r²SCAN predicts that an O atom (bonded to 3 In and 1 Zn; 3.39 Å from the defect) at interstitial H (charge -1; as a hydroxyl; nearest metals Ga at 2.5 Å, Zn at 2.6 Å, Zn at 2.7 Å, In at 2.7 Å and Zn at 2.8 Å) in a-InGaZnO₄ obtained at a quenching rate of 270 K ps⁻¹ (remark: not checked against measurements; a learned potential made the glass; it may ionize in a larger cell; metals trap two of the electrons, and in HSE06 such forms are almost never as stable as charge +1; includes a lasting rearrangement of the glass; without the cell's charged background, about 0.2 eV higher per unit of positive charge; with the core hole its sign may differ) has an initial-state O 1s binding-energy shift (relative to its element's mean in the defect-free film) of -0.14 eV and an initial-state O 1s binding-energy shift (relative to the same atom without the defect) of -0.26 eV.